With r²SCAN, we obtain for an In atom (bonded to 5 O at 2.06 to 2.18 Å) in In2O3 (amorphous) (defect-free, melt-quenched sample 1) (remark: such values missed their lab check, which had only other elements; a learned potential made the glass) a nuclear quadrupole interaction constant C_Q(¹¹⁵In) of 199 MHz and an EFG tensor asymmetry of 0.83.
With r2SCAN+rVV10, we obtain for initially bare Si0.5Ge0.5(100), with buckled dimers (p(2×2)), after adsorbing 4.9 HCl per nm² (lateral cell area of 1.23 nm²) (remark: a rebuilt layer, which a real surface needn't reach; from a provisional projection; one random arrangement of the alloy) an average ICOHP per intact back bond to Ge or Si prior to modification, for surface Si subsequently coordinated by 1 added H of -5.48 eV and an ICOHP_avg of unbroken back bonds to Ge and Si (modified surface, surface Si bonded to 1 added H) of -5.43 eV.
Calculations on Ti on the Al site (Ti_Al) in ScAl7N8 (Cm, no. 8) (ordered compound, not a random alloy, Wyckoff site 2a, 4 × N at d_avg = 1.91 Å) with r2SCAN with HSE06 band edges (remark: such peaks were too low in GaN; this method missed its lab check on levels) yield a peak emission energy E_em for hole capture at charge 0 (if radiative) of 2.96 eV.
Calculations on an O atom (neighbours Zn at 1.91 Å (which has 4 O), Zn at 1.98 Å (4 O), Zn at 1.99 Å (5 O), Zn at 2.05 Å (5 O); 3.42 Å from the defect) at an O vacancy (charge +1; the missing O was bonded to 1 In and 3 Zn; nearest metals Zn at 1.9 Å, Zn at 1.9 Å, Zn at 2.5 Å, In at 2.6 Å and In at 3.3 Å) in a-InZnO (In:Zn = 1:3) with LAK on r2SCAN geometries (remark: a learned potential made the glass; it may ionize in a larger cell; this form is never the stable one in HSE06) yield a site-projected s spin magnetisation (PAW sphere) of 0.004 electrons and a p-electron spin moment of the atom within its PAW sphere of 0.033 electrons.
Calculations on gaseous Zr(MeCp)2Me(OMe) (name: methoxo(methyl)bis(methylcyclopentadienyl)zirconium) with ωB97M-V without VV10//ωB97X-D3(BJ) (remark: not checked against measurements) yield an isotropic static electronic polarizability of 29.2 Å3.
With ωB97M-V without VV10//ωB97X-D3(BJ), we obtain for gaseous SnFI3 (name: fluorotriiodotin) a permanent electric dipole moment of 1.91 D.
With ωB97M-V/C-PCM//B3LYP-D4, we obtain for the wet-etch step in which aqueous HF2⁻ with NH4⁺ cleaves the Ge-Ge bond of GeH2(GeH3)-GeH3 (cluster model of Ge) (1 M pre-complexed etchant, +3 explicit H2O, direct reaction, no adduct formed) (remark: this method missed its lab check; in ωB97M-V/SMD it lies below a neighboring minimum, so is no barrier from that side) a Gibbs free energy change at 25 °C from the isolated reactants to the third transition state (transfer of hydrogen) of 158.9 kJ/mol.
With PBEsol (partly with r2SCAN force constants) + T-matrix and Boltzmann transport, we obtain for Ta on the Ga site (Ta_Ga) in GaN (gallium mononitride) (q = +2, without phonon-carrier scattering, orientational average) (remark: the same calculation in r2SCAN missed its lab check on dopants that give free carriers; the defect's scattering is probably a little low; from a small supercell, whose images affect the defect strongly) a lattice thermal conductivity (LTC) with 1 × 10^17 defects/cm^3 at room temperature of 224 W m⁻¹ K⁻¹, a phonon thermal conductivity at room temperature and a defect density of 1 × 10¹⁸ cm⁻³ of 219 W m⁻¹ K⁻¹, a phonon thermal conductivity at room temperature and a defect density of 1 × 10¹⁹ cm⁻³ of 185 W m⁻¹ K⁻¹, a lattice thermal conductivity at room temperature for a defect concentration of 1 × 10²⁰ cm⁻³ of 95.4 W m⁻¹ K⁻¹ and a lattice thermal conductivity at room temperature for a defect concentration of 1 × 10²¹ cm⁻³ of 32.2 W m⁻¹ K⁻¹.